DFT results

crystal  space group  method  result
Li4TiTe3O12  P2  r2SCAN  average Bader charge of Li 0.91 e; average Bader charge of Ti 2.35 e; average Bader charge of Te 3.10 e; average Bader charge of O -1.28 e
monoclinic ScZr2Zn  Cm, no. 8  r2SCAN  average Bader charge of Sc 1.18 e; average Bader charge of Zr 0.11 e; average Bader charge of Zn -1.39 e
Sc2CoRu  Fm-3m  r2SCAN  average Bader charge of Sc 1.46 e; average Bader charge of Co -1.06 e; average Bader charge of Ru -1.86 e
rhombohedral CsInGa2I8  R-3, no. 148  r2SCAN+rVV10  average Bader charge of Cs 0.85 e; average Bader charge of In 0.67 e; average Bader charge of Ga 1.05 e; average Bader charge of I -0.45 e
orthorhombic FrLuCuS3  Cmcm, no. 63  r2SCAN+rVV10  average Bader charge of Fr 0.83 e; average Bader charge of Lu 1.97 e; average Bader charge of Cu 0.60 e; average Bader charge of S -1.13 e
orthorhombic NH4PbI3  Pnma, no. 62  r2SCAN+rVV10  average Bader charge of N -1.14 e; average Bader charge of H 0.48 e; average Bader charge of Pb 1.00 e; average Bader charge of I -0.59 e
tetragonal TaAgAl2  P4/mmm, no. 123  r2SCAN  average Bader charge of Ta -0.15 e; average Bader charge of Ag -1.21 e; average Bader charge of Al 0.68 e
orthorhombic Ca2NiPd2  Immm, no. 71  r2SCAN  average Bader charge of Ca 1.35 e; average Bader charge of Ni -0.47 e; average Bader charge of Pd -1.11 e
trigonal Nb3SI3Br3Cl  P3m1, no. 156  r2SCAN+rVV10  average Bader charge of Nb 1.48 e; average Bader charge of S -0.89 e; average Bader charge of I -0.44 e; average Bader charge of Br -0.51 e; average Bader charge of Cl -0.70 e
Sc2HfAl9  P4/mmm  r2SCAN  average Bader charge of Sc 1.25 e; average Bader charge of Hf 0.72 e; average Bader charge of Al -0.36 e
double perovskite Sr2YBiO6  -  r2SCAN  average Bader charge of Sr 1.62 e; average Bader charge of Y 2.22 e; average Bader charge of Bi 2.60 e; average Bader charge of O -1.34 e
Co3Ni4Ir2  C2/m  r2SCAN  average Bader charge of Co 0.33 e; average Bader charge of Ni 0.08 e; average Bader charge of Ir -0.66 e
monoclinic ScMo2O7F  P2/c, no. 13  r2SCAN  average Bader charge of Sc 2.24 e; average Bader charge of Mo 2.84 e; average Bader charge of O -1.02 e; average Bader charge of F -0.77 e
cubic Mg4Se3S  Pm-3m, no. 221  r2SCAN  average Bader charge of Mg 1.70 e; average Bader charge of Se -1.69 e; average Bader charge of S -1.71 e
Y13Sc3  Amm2  r2SCAN  average Bader charge of Sc -0.20 e
monoclinic NaVCl4  C2/c, no. 15  r2SCAN+U+rVV10  average Bader charge of Na 0.88 e; average Bader charge of V 1.78 e; average Bader charge of Cl -0.66 e
rhombohedral SrAu12Al6  R-3m, no. 166  r2SCAN  average Bader charge of Sr 1.49 e; average Bader charge of Au -1.07 e; average Bader charge of Al 1.89 e
tetragonal ZrFe4Zn8  I4/mmm, no. 139  r2SCAN  average Bader charge of Zr 1.54 e; average Bader charge of Fe -0.07 e; average Bader charge of Zn -0.16 e
tetragonal Zr3Al5  I4/mmm, no. 139  r2SCAN  average Bader charge of Zr 0.76 e; average Bader charge of Al -0.46 e
orthorhombic C10H18N4O3  Cmcm, no. 63  r2SCAN+rVV10  average Bader charge of C 0.23 e; average Bader charge of H 0.25 e; average Bader charge of O -1.28 e; average Bader charge of N -0.76 e
cubic MoBe22  Fd-3m, no. 227  r2SCAN  average Bader charge of Mo -3.43 e
monoclinic Ti6CP2  C2/m, no. 12  r2SCAN  average Bader charge of Ti 1.02 e; average Bader charge of C -2.09 e; average Bader charge of P -2.02 e
orthorhombic TlSc2PuO8  Cmmm, no. 65  r2SCAN  average Bader charge of Tl 1.69 e; average Bader charge of Sc 2.15 e; average Bader charge of Pu 2.79 e; average Bader charge of O -1.10 e
orthorhombic Sc2NiB6  Pbam, no. 55  r2SCAN  average Bader charge of Sc 1.64 e; average Bader charge of Ni 0.17 e; average Bader charge of B -0.58 e